{"compound": "Pd4Pt3Ga", "space_group": "C2/m, #12", "method": "r²SCAN", "bulk modulus [GPa]": 213}
{"compound": "RbMgMoF6", "space_group": "Imma, #74", "method": "r²SCAN+U", "site moments (Mo) [μB]": 1.74}
{"compound": "LiBiO3 (lithium bismuthate)", "space_group": "Pccn, #56", "method": "r²SCAN", "hole mass (along b) [m_e]": 1.2, "hole mass (along a) [m_e]": 5.3, "hole mass (along c) [m_e]": 19}
{"compound": "BaMo2TeO9", "space_group": "P21, #4", "method": "r²SCAN", "elastic constant (C46) [GPa]": -4.1}
{"compound": "Cs2HgOsF6", "space_group": "C2/m", "method": "r²SCAN shifted to the HSE06 gap", "refractive index at long wavelengths": 1.62, "electronic permittivity": 2.61, "refractive index at 589 nm": 1.64, "birefringence at long wavelengths": 0.010, "birefringence at 589 nm": 0.013, "onset of direct absorption at 1 per μm [eV]": 4.36}
{"compound": "BaIn6Ge2", "space_group": "P4/mmm", "method": "r²SCAN", "volume [Å³ per atom]": 26.9}
{"compound": "Ca2ZrPd9", "space_group": "P4/mmm", "method": "r²SCAN", "remark": "metallic, and in good metals electrons carry most of the heat", "bulk over shear modulus": 2.62, "longitudinal sound speed [km/s]": 4.51, "transverse sound speed [km/s]": 2.27, "mean sound speed [km/s]": 2.54, "Debye temperature [K]": 296, "minimum lattice thermal conductivity [W/(m K)]": 0.77}
{"compound": "C10H40Mn2N10S6Sn2", "space_group": "P-1, #2", "method": "r²SCAN+rVV10", "electrons per atom (filled shells, Sn 5s)": 1.2, "band centre from the valence band top (filled shells, Sn 5s) [eV]": -9.06, "electrons per atom (filled shells, Sn 5p)": 1.4, "band centre from the valence band top (filled shells, Sn 5p) [eV]": -3.84, "electrons per atom (filled shells, C 2p)": 2.8, "band centre from the valence band top (filled shells, C 2p) [eV]": -6.81}
{"compound": "Cs2WBr4F2", "space_group": "C2/m, #12", "method": "r²SCAN+U+rVV10", "hole mass (at 5° from a) [m_e]": 4.6, "hole mass (along b) [m_e]": 12, "hole mass (at 5° from the normal to the ab plane) [m_e]": 46}
{"compound": "Zr3CdH", "space_group": "Pm-3m, #221", "method": "r²SCAN", "reflectance (450 nm) [%]": 43, "reflectance (550 nm) [%]": 50, "reflectance (633 nm) [%]": 65, "reflectance (650 nm) [%]": 65}
{"compound": "Rb2Mn(SO4)2·6H2O", "space_group": "P21/c, #14", "method": "r²SCAN+U", "formation energy [eV per atom]": -1.48}
{"compound": "B2 ZrRu", "space_group": "Pm-3m, #221", "method": "r²SCAN", "states at the Fermi level per eV per atom of its element (Zr 4d)": 0.23, "states at the Fermi level per eV per atom of its element (Ru 4d)": 0.15}